Q: What does HSE give for MoUSr₂O₆ (space group P2₁/c)?
A: The maximum absolute site-projected moment within Mo spheres is 1.69 μ_B and the maximum absolute site-projected moment within U spheres is 0.96 μ_B.

Task: estimate the r²SCAN result for Ga₂Y₅Ge (space group I4/mcm).
Answer: shear modulus 34.9 GPa, modulus of elasticity in tension 88.6 GPa, Poisson ratio 0.27, volumetric mass density 5.37 g/cm^3, incompressibility K 63.6 GPa and Ranganathan–Ostoja-Starzewski anisotropy index 1.2

Q: What does r2SCAN+U give for Cs3MnF5 (space group I4/mcm)?
A: The number of 5p electrons per cesium atom in filled states is 5.9, the occupied Cs 5p band center relative to the valence band maximum is -6.61 eV, the number of 3d electrons per manganese atom in filled states is 5.2, the occupied Mn 3d band center relative to the valence band maximum is -1.48 eV, the number of 2p electrons per fluorine atom in filled states is 5.8 and the occupied F 2p band center relative to the valence band maximum is -2.76 eV.

Task: estimate the r²SCAN result for InAu₂Pd₅Ca₂ (space group P4/mbm).
Answer: CIELAB lightness L* 77, color coordinate a* -1, b* value 1 and C*_ab 1

Task: estimate the r2SCAN+rVV10 result for C₁₂H₁₄O₂S (space group P-1).
Answer: valence-band separation E_v1 − E_v2 0.04 eV

Task: estimate the r²SCAN result for PdLa₄Ge₃ (space group Pmm2).
Answer: number of 4s electrons per germanium atom in filled states 1.4, occupied Ge 4s band center relative to the Fermi level -8.19 eV, number of 4p electrons per germanium atom in filled states 2.8 and occupied Ge 4p band center relative to the Fermi level -2.16 eV

Q: What does r2SCAN + spin-orbit coupling give for Ac₂BaH₈ (space group Immm)?
A: The spin splitting of the valence band is 0.00 meV, the linear-in-k valence-band spin-splitting parameter is 0.00 eV Å, the spin splitting of the conduction band is 0.00 meV and the conduction band spin splitting parameter α_c is 0.00 eV Å.

Task: estimate the r²SCAN result for MgTa4Ru5 (space group P4/mmm).
Answer: Bader volume averaged over Mg sites 5.3 Å3, Bader volume averaged over Ta sites 13.3 Å3 and Bader volume averaged over Ru sites 19.6 Å3

Task: estimate the r2SCAN + spin-orbit coupling result for Tl2CeCl6 (space group P21/c).
Answer: spin splitting of the valence band 0.00 meV, linear-in-k valence-band spin-splitting parameter 0.00 eV Å, spin splitting of the conduction band 0.00 meV and conduction band spin splitting parameter α_c 0.00 eV Å

Task: estimate the r²SCAN result for PdNiNb₂ (space group P4/mmm).
Answer: unscreened Drude plasma energy 6.13 eV, smallest eigenvalue of the unscreened plasma frequency tensor 5.63 eV, lowest plasmon energy 13.14 eV, localized surface plasmon resonance quality factor −ε_1/ε_2 at 633 nm 0.57, solar absorptance of an opaque sample 33 % and light transmittance τ_v of a 10 nm layer 24 %

Q: What does r²SCAN give for La2Pt3Sn5 (space group Cmc21)?
A: The ρλ along the worst axis is 91.6 ×10⁻¹⁶ Ω m².

Q: What does r2SCAN+U give for NiTl₂Na₃O₆ (space group C2/m)?
A: The hole effective mass along b is 2.5 mₑ, the effective hole mass along a direction tilted 13° from the normal to the b–c plane is 6.1 mₑ and the m_h at 13° to [001] is 9.9 mₑ.